Computed values

Formula & Space group & System & Functional & Result \\
\hline
sulvanite-type Cu$_{3}$NbS$_{4}$ & P-43m, no. 215 & temperature: 300, bands: hse06, carriers: electrons, doping: 19 & perturbation theory (r2SCAN) & high-frequency dielectric constant used as input to AMSET 6.1 \\
rhombohedral TlScSe$_{2}$ & R-3m, no. 166 & temperature: 600, carriers: electrons, doping: 19 & r²SCAN & high-frequency dielectric constant used as input to AMSET 9.0 \\
orthorhombic HfZrN$_{2}$I$_{2}$ & Pmm2, no. 25 & temperature: 300, carriers: holes, doping: 19 & r²SCAN & high-frequency dielectric constant used as input to AMSET 5.7 \\
tetragonal AgI & - & - & perturbation theory (r2SCAN) & high-frequency dielectric constant used as input to AMSET 5.1 \\
tetragonal AgBI$_{4}$ & I-4, no. 82 & temperature: 300, bands: hse06, carriers: holes, doping: 19 & perturbation theory (r2SCAN) & high-frequency dielectric constant used as input to AMSET 4.3 \\
Ni2In-type SrH$_{2}$ & - & - & r²SCAN & high-frequency dielectric constant used as input to AMSET 4.3; hole deformation potential 1.2 eV; dimensionless figure of merit at room temperature, optimized over hole concentration, for an assumed phonon thermal conductivity 0.50; hole mobility μ$_{h}$ at room temperature along the second-highest-mobility axis (AMSET) 876 cm2/V·s; polar optical phonon (POP) fraction of intrinsic hole scattering at room temperature 95 %; AMSET-predicted p-type electrical conductivity at a carrier density of 10¹⁹ cm⁻³ and T = 300 K 409 S/cm \\
tetragonal Pb$_{2}$TiGeO$_{6}$ & I4mm, no. 107 & temperature: 300, bands: hse06, carriers: holes, doping: 19 & perturbation theory (r2SCAN) & high-frequency dielectric constant used as input to AMSET 5.7 \\
orthorhombic Cs$_{2}$AuBi & Cmcm, no. 63 & temperature: 600, carriers: electrons, doping: 19 & r²SCAN & high-frequency dielectric constant used as input to AMSET 7.2 \\
orthorhombic Li$_{2}$MgH$_{4}$ & Cmmm, no. 65 & temperature: 600, bands: hse06, carriers: holes, doping: 21 & perturbation theory (r2SCAN) & high-frequency dielectric constant used as input to AMSET 3.3 \\
tetragonal BaMgBiCl & P4/nmm, no. 129 & temperature: 300, bands: hse06, carriers: electrons, doping: 19 & perturbation theory (r2SCAN) & high-frequency dielectric constant used as input to AMSET 7.3 \\
silver thulium telluride AgTmTe2 & No. 164 & - & perturbation theory (PBEsol) & high-frequency dielectric constant used as input to AMSET 15.4 \\
LiCuIn2S4 & I-4 & - & perturbation theory (r2SCAN) & high-frequency dielectric constant used as input to AMSET 6.3 \\
monoclinic PdPtSBr$_{2}$ & Cm, no. 8 & temperature: 300, bands: hse06, carriers: electrons, doping: 19 & perturbation theory (r2SCAN) & high-frequency dielectric constant used as input to AMSET 8.1 \\
Pb4ZrTi3O12 & I4mm & temperature: 300, bands: hse06, carriers: holes, doping: 19 & perturbation theory (r2SCAN) & high-frequency dielectric constant used as input to AMSET 5.9 \\
tetragonal ZnIn$_{2}$Se$_{4}$ & I-4, no. 82 & temperature: 300, bands: hse06, carriers: holes, doping: 19 & perturbation theory (r2SCAN) & high-frequency dielectric constant used as input to AMSET 6.8 \\
cubic Ba$_{2}$AlNbO$_{6}$ & Fm-3m, no. 225 & temperature: 600, bands: hse06, carriers: electrons, doping: 21 & perturbation theory (r2SCAN) & high-frequency dielectric constant used as input to AMSET 4.5 \\
Sr2PtH4 & I4/mmm & temperature: 600, bands: hse06, carriers: electrons, doping: 20 & perturbation theory (r2SCAN) & high-frequency dielectric constant used as input to AMSET 7.8 \\
tetragonal La$_{2}$O$_{2}$Te & I4/mmm, no. 139 & temperature: 300, bands: hse06, carriers: holes, doping: 19 & perturbation theory (r2SCAN) & high-frequency dielectric constant used as input to AMSET 6.2 \\
tetragonal KN$_{3}$ & - & temperature: 300, bands: hse06, carriers: holes, doping: 19 & perturbation theory (r2SCAN) & high-frequency dielectric constant used as input to AMSET 2.5 \\
rhombohedral MgHgO$_{2}$ & R-3m, no. 166 & temperature: 300, bands: hse06, carriers: holes, doping: 19 & perturbation theory (r2SCAN) & high-frequency dielectric constant used as input to AMSET 4.8 \\
pre-perovskite PbTiO$_{3}$ & I4/m, no. 87 & temperature: 300, bands: hse06, carriers: holes, doping: 19 & perturbation theory (r2SCAN) & high-frequency dielectric constant used as input to AMSET 5.4 \\
monoclinic ZnBe$_{4}$S$_{5}$ & Cm, no. 8 & temperature: 300, bands: hse06, carriers: holes, doping: 19 & perturbation theory (r2SCAN) & high-frequency dielectric constant used as input to AMSET 5.1 \\
tetragonal AuBI$_{4}$ & P-42c, no. 112 & temperature: 300, bands: hse06, carriers: holes, doping: 19 & perturbation theory (r2SCAN) & high-frequency dielectric constant used as input to AMSET 5.0 \\
NaLiCo2S4 & P-3m1 & temperature: 300, bands: hse06, carriers: holes, doping: 19 & perturbation theory (r2SCAN) & high-frequency dielectric constant used as input to AMSET 10.6 \\